interstitial Y in a-SiCN:H with 21 at.% H, charge +2, mean over cells' lowest sites
functional: r²SCAN
remark: this method missed its lab check; the glass is a bond-switching model; the guest binds to a flaw of the glass in some cells; charge or spin leaves the guest in some cells
minimum interatomic distance to Y: 2.13 angstrom